{"formula": "polycrystalline fcc Au interconnect line with no liner", "case": "AR = 2 (depth/width), T = 295 K, fully diffuse walls (p = 0), grain size equal to line width", "xc": "r2SCAN + a Boltzmann-Landauer line model", "remark": "not checked against measurements; some of the line model's inputs missed their lab checks; the comparison may favor copper; the functionals differ widely on the bulk resistivity; the grain boundaries' resistance may not be converged; the grain boundaries' resistance may depend on the cell", "line resistance relative to a Cu line with a 2 nm liner, 10 nm wide trench": 0.526, "line resistance relative to a Cu line with a 2 nm liner, 20 nm wide trench": 0.951, "line resistance relative to a Cu line with a 2 nm liner, 50 nm wide trench": 1.32}
{"formula": "polycrystalline C54 TiSi2 interconnect line with a 1 nm nonconducting liner", "case": "AR = 2 (depth/width), T = 295 K, fully diffuse walls (p = 0), grain size equal to line width", "xc": "r2SCAN + a Boltzmann-Landauer line model", "remark": "not checked against measurements; some of the line model's inputs missed their lab checks; the comparison may favor copper", "line resistance relative to a Cu line with a 2 nm liner, 10 nm wide trench": 2.90, "line resistance relative to a Cu line with a 2 nm liner, 20 nm wide trench": 4.19, "line resistance relative to a Cu line with a 2 nm liner, 50 nm wide trench": 5.31}
{"formula": "a polycrystalline fcc Ir interconnect line with no liner", "case": "trench twice as deep as wide, 295 K, diffuse walls, grains as long as the conductor is wide", "xc": "r2SCAN + a Boltzmann-Landauer line model", "remark": "not checked against measurements; some of the line model's inputs missed their lab checks; the comparison may favor copper; the functionals differ widely on the bulk resistivity", "line resistance relative to a Cu line with a 2 nm liner, 10 nm wide trench": 0.620, "line resistance relative to a Cu line with a 2 nm liner, 20 nm wide trench": 1.21, "line resistance relative to a Cu line with a 2 nm liner, 50 nm wide trench": 1.88}